First-principles data

Within r²SCAN, Zr₂Lu₂O₇ (space group C2/m) is found to have an energy of the next band above the CBM at the same k-point, relative to the CBM of 0.72 eV, a smallest energy separation to the next band among states near the valence band maximum of 0.19 eV, an effective hole mass m_h* along the direction of smallest mass of 1.92 m₀, a largest principal effective mass of holes of 6.85 m₀, an energy separation between the VBM and the opposite-spin valence band edge of 0.00 eV and a separation ΔE between the top valence band and the next lower band at the hole band edge of 0.56 eV.
zirconium tungstate (ZrW₂O₈) (space group C2/c) was studied in r²SCAN, where its energy of the next band above the CBM at the same k-point, relative to the CBM equals 0.48 eV, its smallest energy separation to the next band among states near the valence band maximum equals 0.00 eV, its effective hole mass m_h* along the direction of smallest mass equals 2.39 m₀, its largest principal effective mass of holes equals 11.04 m₀, its energy separation between the VBM and the opposite-spin valence band edge equals 0.00 eV and its separation ΔE between the top valence band and the next lower band at the hole band edge equals 0.08 eV.
Within r2SCAN+rVV10, strontium hexafluorozirconate (SrZrF₆) (space group Cmme) is found to have an energy of the next band above the CBM at the same k-point, relative to the CBM of 0.36 eV, a smallest energy separation to the next band among states near the valence band maximum of 0.00 eV, an effective hole mass m_h* along the direction of smallest mass of 2.60 m₀, a largest principal effective mass of holes of 7.26 m₀, an energy separation between the VBM and the opposite-spin valence band edge of 0.00 eV and a separation ΔE between the top valence band and the next lower band at the hole band edge of 0.25 eV.
Within r²SCAN, β-Ga2O3 (space group C2/m) is found to have an energy of the next band above the CBM at the same k-point, relative to the CBM of 3.38 eV, a smallest energy separation to the next band among states near the valence band maximum of 0.18 eV, an effective hole mass m_h* along the direction of smallest mass of 2.41 m₀, a largest principal effective mass of holes of 6.34 m₀, an energy separation between the VBM and the opposite-spin valence band edge of 0.00 eV and a separation ΔE between the top valence band and the next lower band at the hole band edge of 0.52 eV.
cubic pyrochlore scandium digermanate was studied in r²SCAN, where its energy of the next band above the CBM at the same k-point, relative to the CBM equals 0.14 eV, its smallest energy separation to the next band among states near the valence band maximum equals 0.00 eV, its effective hole mass m_h* along the direction of smallest mass equals 2.32 m₀, its largest principal effective mass of holes equals 2.32 m₀, its energy separation between the VBM and the opposite-spin valence band edge equals 0.00 eV and its separation ΔE between the top valence band and the next lower band at the hole band edge equals 0.18 eV.
Within r2SCAN+rVV10, Sr₅Sb₂O₂ (space group Ima2) is found to have an energy of the next band above the CBM at the same k-point, relative to the CBM of 0.02 eV, a smallest energy separation to the next band among states near the valence band maximum of 0.02 eV, an effective hole mass m_h* along the direction of smallest mass of 0.36 m₀, a largest principal effective mass of holes of 3.09 m₀, an energy separation between the VBM and the opposite-spin valence band edge of 0.00 eV and a separation ΔE between the top valence band and the next lower band at the hole band edge of 0.02 eV.
InLa₃Te₆ (space group Cmc2₁) was studied in r2SCAN+rVV10, where its energy of the next band above the CBM at the same k-point, relative to the CBM equals 0.35 eV, its smallest energy separation to the next band among states near the valence band maximum equals 0.13 eV, its effective hole mass m_h* along the direction of smallest mass equals 0.23 m₀, its largest principal effective mass of holes equals 7.58 m₀, its energy separation between the VBM and the opposite-spin valence band edge equals 0.00 eV and its separation ΔE between the top valence band and the next lower band at the hole band edge equals 0.24 eV.